Calculations on GdSnO [C2/m] with DFT-PBEsol yield a volume of 20.6 Å³/atom.